When Na2In2Se3S (C2) is calculated with r2SCAN+rVV10 (remark: has imaginary modes), the minimum phonon frequency (negative if imaginary) is -13 cm^-1, the maximum phonon wavenumber is 345 cm^-1 and the highest longitudinal-optic mode frequency at the Brillouin zone centre is 345 cm^-1. We ran r²SCAN on calcium magnesium oxide (Ca2MgO3) (Immm) (remark: has imaginary modes) and found that its minimum phonon frequency (negative if imaginary) is -35 cm^-1, its maximum phonon wavenumber is 627 cm^-1 and its highest longitudinal-optic mode frequency at the Brillouin zone centre is 627 cm^-1. We ran r²SCAN on Li2TiSiO5 (P4/nmm) (remark: has imaginary modes) and found that its minimum phonon frequency (negative if imaginary) is -92 cm^-1, its maximum phonon wavenumber is 1054 cm^-1 and its highest longitudinal-optic mode frequency at the Brillouin zone centre is 1054 cm^-1. We ran r2SCAN+U on strontium zirconium vanadium oxide (Sr3ZrV2O9) (C2) (remark: has imaginary modes) and found that its minimum phonon frequency (negative if imaginary) is -91 cm^-1 and its maximum phonon wavenumber is 844 cm^-1.